First-principles data

- sodium erbium chloride (NaErCl4) (P2/c): r²SCAN+rVV10 (remark: without LO-TO splitting) top optical phonon 299 cm-1
- RbNdTa2O7 (P4/mmm), electrons: r²SCAN with spin–orbit coupling highest power factor over relaxation time (300 K) 5.3 ×10¹⁰ W/(m K² s), highest power factor over relaxation time (600 K) 13 ×10¹⁰ W/(m K² s), highest power factor over relaxation time (900 K) 23 ×10¹⁰ W/(m K² s)
- Ni2Fe3P6TeO24 (R3): r²SCAN+U and HSE06 largest longitudinal e 0.27 C/m², largest longitudinal d 1.6 pC/N, largest shear d 3.1 pC/N, size of hydrostatic d 2.0 pC/N, largest longitudinal g 17.8 mV m/N, largest thickness coupling k2 0.6 %
- SrAg(SeO3)2 (C2/c), at 300 K: DFT-r2SCAN frequency below which heat is carried (50%) 42 cm-1, frequency below which heat is carried (90%) 125 cm-1
- Ba4BiSbO (I4mm): r²SCAN+rVV10 (remark: without LO-TO splitting) top optical phonon 229 cm-1
- intermetallic Ba2MgBi2 (Cmc21): r²SCAN+rVV10 and r²SCAN largest longitudinal e 0.48 C/m², largest longitudinal d 26.2 pC/N, largest shear d 37.7 pC/N, size of hydrostatic d 5.3 pC/N, largest longitudinal g 163 mV m/N, largest thickness coupling k2 4.4 %
- ruarsite (RuAsS) (P21/c), at 300 K: DFT-r2SCAN lattice thermal conductivity within one 100 nm grain (a) 15 W/(m K), lattice thermal conductivity within one 100 nm grain (b) 14 W/(m K), lattice thermal conductivity within one 100 nm grain (c) 16 W/(m K)
- Sc2Se2S (C2/m): DFT-r2SCAN strongest infrared line 168 cm-1, strongest infrared line's intensity 749 km/mol, total infrared intensity 3475 km/mol, highest polar longitudinal frequency 357 cm-1
- barium thiocyanate (Ba(SCN)2) (C2/c), free holes: r²SCAN with spin–orbit coupling (remark: The holes are so heavy that they may hop rather than move in bands, which the calculation assumes) Seebeck coefficient at 600 K (doping 1e+18 per cm³) 817 μV/K, Seebeck coefficient at 600 K (doping 1e+19 per cm³) 619 μV/K, Seebeck coefficient at 600 K (doping 1e+20 per cm³) 421 μV/K, Seebeck coefficient at 600 K (doping 1e+21 per cm³) 225 μV/K
- barium manganese tin oxide (Ba4MnSn3O12) (Im-3m): r²SCAN+U (remark: without LO-TO splitting) top optical phonon 746 cm-1
- AlCrMoO6 (P42nm), at 300 K: r²SCAN+U lattice thermal conductivity (a) 17 W/(m K), lattice thermal conductivity (b) 17 W/(m K), lattice thermal conductivity (c) 17 W/(m K)
- yttrium sesquisulfide (Y2S3) (Pnma), at 600 K: DFT-r2SCAN frequency below which heat is carried in 100 nm grains (50%) 77 cm-1, frequency below which heat is carried in 100 nm grains (90%) 166 cm-1